Calculated properties

Q: What does SevenNet-0 (machine-learned potential) give for orthorhombic Hg3MgS2Se2 (space group Amm2, no. 38) (remark: without LO-TO splitting)?
A: The highest-frequency Γ mode without LO–TO splitting is 279 cm^-1.